Within r2SCAN, oxygen vacancy near the a-HfO2/a-Al2O3 interface (3.0 Å into the amorphous Al2O3 from interface 1, at a site bonded to 3 Al, Fermi level at the VBM of amorphous HfO2, against O2 molecules) (remark: one site in one model; a lower structure may be missing; not checked against measurements) is found to have a formation energy (charge +2) of -0.44 eV. the acac* → CH3CCHC(CH3)O* + O* step on the Al/Ru-terminated (110) facet of RuAl (acac: acetylacetonate) was studied in rev-vdW-DF2 (remark: not checked against measurements), where its reaction energy (each species adsorbed separately) equals -0.51 eV. Within LAK with a full core hole on r²SCAN geometries, an O atom (neighbours Ga at 1.84 Å (which has 4 O), Ga at 1.88 Å (6 O), Ga at 1.98 Å (6 O)) in amorphous In-Ga-O with In:Ga = 1:5 (defect-free, quenched sample 3, rearranged to a lower form, 1 eV broadening, energy scale calibrated to ZnO's measured peak) (remark: such values missed their lab check; a learned potential made the glass) is found to have an onset of the O K-edge absorption (where the cross-section reaches 0.25 Mb) of 532.63 eV, a centroid of the O K-edge absorption (over 528 to 548 eV) of 539.26 eV, a peak energy of the O K-edge absorption (1st of 2 peaks) of 535.1 eV and a peak energy of the O K-edge absorption (2nd of 2 peaks) of 540.0 eV. Within LAK with a full core hole on r²SCAN geometries, an O atom (of a hydroxyl; neighbours Zn at 1.99 Å (which has 4 O), In at 2.27 Å (6 O), In at 2.36 Å (6 O); H at 0.967 Å; 0.97 Å from the defect) at interstitial H (charge +1; as a hydroxyl; nearest metals Zn at 2.4 Å, In at 2.6 Å, In at 2.7 Å, Zn at 2.9 Å and Zn at 3.0 Å) in amorphous indium gallium zinc oxide with an atomic ratio of In:Ga:Zn = 1:1:2 (1 eV broadening, energy scale calibrated to ZnO's measured peak) (remark: not checked against measurements; a learned potential made the glass) is found to have a peak cross-section of the O K-edge absorption (1st of 3 peaks) of 1.32 Mb, a peak cross-section of the O K-edge absorption (2nd of 3 peaks) of 0.79 Mb and a peak cross-section of the O K-edge absorption (3rd of 3 peaks) of 0.71 Mb. Within harmonic transition-state theory on rev-vdW-DF2, CH3CH(CH3)OH* dissociation into CH3C(CH3)OH* + H* on the Ir(111) surface at an acac coverage of 3.1 nm⁻² (1.61 nm² cell, acac: acetylacetonate) (remark: this method missed its lab check on clean surfaces' barriers; the layer has a lower arrangement that the search missed; the layer rearranges into a higher form than its reference, and a lower one may exist; the search may have missed a lower arrangement of the layer; a lower path, on which other bonds change too, may exist; the barrier may be too low, as DFT didn't follow the whole path; may be too fast, as any rise to the separated fragments isn't counted) is found to have a log10 of the forward rate constant in s⁻¹ (200 °C) of -5.5, a log10 of the forward rate constant in s⁻¹ (300 °C) of -2.3, a log10 of the forward rate constant in s⁻¹ (400 °C) of 0.0 and a log10 of the reaction probability per collision from the gas (300 °C, if the layer doesn't block it) of -16.2. B at the Si position adjacent to Zr at the Si position in alpha-quartz SiO2 (space group P3221, no. 154) (charge 0, spin 1/2, about C1 symmetry, nucleus: O with 1 B at 1.48 Å and 1 Zr at 2.06 Å, with the most spin) was studied in r²SCAN on HSE06 geometries, where its quadrupole coupling eQVzz/h of ¹⁷O equals -9.23 MHz and its net spin on the atom (in its Voronoi cell) equals 0.579 electrons. Within LAK on r²SCAN geometries, a Ga atom (bonded to 4 O at 1.82 to 1.89 Å) in amorphous In-Ga-O with In:Ga = 1:2 (defect-free, quenched sample 3) (remark: such values missed their lab check; a learned potential made the glass) is found to have a quadrupole coupling C_Q of ⁷¹Ga of 20.3 MHz. Within r2SCAN, an O atom (bonded to 1 In and 2 Ga; 2.93 Å from the defect) at interstitial H (charge +1; as a hydroxyl; nearest metals Ga at 2.5 Å, In at 2.5 Å, Ga at 2.7 Å, In at 2.7 Å and Ga at 3.0 Å) in amorphous In-Ga-O with In:Ga = 3:1 (remark: not checked against measurements; a learned potential made the glass; includes a lasting rearrangement of the glass; without the cell's charged background, about 0.2 eV higher per unit of positive charge; with the core hole its sign may differ) is found to have an initial-state O 1s binding-energy shift (relative to its element's mean in the defect-free film) of 0.16 eV and an initial-state O 1s binding-energy shift (relative to the same atom without the defect) of 0.42 eV. A Ga atom (bonded to 5 O at 1.88 to 2.04 Å) in a-InGaZnO4 (cooling rate 3 K/ps) (defect-free, quenched sample 6) was studied in LAK on r²SCAN geometries (remark: such values missed their lab check; a learned potential made the glass; the sign means little, as η is near 1), where its quadrupole coupling C_Q of ⁷¹Ga equals 13.2 MHz. the reaction Rh(acac)(cod)* → Rh(cyclo[CCH2CH2CHCHCH2CH2CH])(acac)* + H* on Rh(211) precovered with 11.2 B per nm² (1.78 nm² cell, acac: acetylacetonate, cod: 1,5-cyclooctadiene) was studied in harmonic transition-state theory on r²SCAN+rVV10//rev-vdW-DF2 (remark: the same calculation in rev-vdW-DF2 missed its lab check on clean surfaces' barriers; the surface itself rearranges; the slab's lower magnetic state isn't used; may be too fast, as any rise to the separated fragments isn't counted), where its log10 of the forward rate constant in s⁻¹ (200 °C) equals 9.3, its log10 of the forward rate constant in s⁻¹ (300 °C) equals 9.9 and its log10 of the forward rate constant in s⁻¹ (400 °C) equals 10.4. An ordered monolayer of the carboxylic acid C7H5F9O2 (R-COOH → RCOO* + H*, R = 1H,1H,2H,2H-perfluorohexyl, H* on a surface anion) on pristine anatase TiO2(101) was studied in rev-vdW-DF2 (remark: not checked against measurements; a small difference, which magnifies errors), where its reaction energy per added molecule (on going from 2.07 to 2.58 per nm², negative if favourable) equals -1.9 eV and its reaction energy per added molecule (on going from 2.58 to 3.45 per nm², negative if favourable) equals -1.3 eV. A free-standing 0.66 nm thick (112) film of NbP (space group I41md) (6 atomic layers, unlike faces with the top one Nb-terminated, with 3.4 H atoms/nm² adsorbed in an ordered layer on the top face) was studied in r2SCAN (remark: this method missed its lab check on elements' work functions), where its work function (mean of the top and bottom faces) equals 4.22 eV. Within r²SCAN+rVV10, the reaction Si-H* + InCl3 → Si-InCl2* + HCl (ligand exchange on a hydrogen-ended surface) on Si(100)-(2×1), with one H on each dimer atom (1.18 nm² cell) is found to have a zero-point correction to the adsorption energy before reaction of 0.01 eV. Within r²SCAN+rVV10, the (10-10) surface of α (corundum, R-3c) Ga2O3 (with water at a chemical potential of -1.0 eV from a free molecule's energy at 0 K, lowest termination found) (remark: this method missed its lab check) is found to have a surface energy of 1.19 J/m². Within PBEsol, Re on Nb's site at the 1/2⟨111⟩ screw dislocation in Nb (space group Im-3m) (Burgers vector 1/2⟨111⟩, line along ⟨111⟩, one defect per 8.5 Å of line) (remark: the same calculation in r2SCAN missed its lab check in other metals; only the best place tried, as it's hardly bound or is repelled) is found to have a binding energy to the dislocation (positive if they attract) of -0.05 eV. Within ωB97X-D3(BJ), BBr3 + PH3 → BBr2PH2 + HBr (gas-phase protonolysis) is found to have a B-P distance (new bond in the first product) of 1.89 Å, a B-P Mayer bond order (new bond in the first product) of 1.23, a Hirshfeld charge on the B in the first product of 0.05 e, a H-Br distance (new bond in the second product) of 1.42 Å and a H-Br Mayer bond order (new bond in the second product) of 0.99.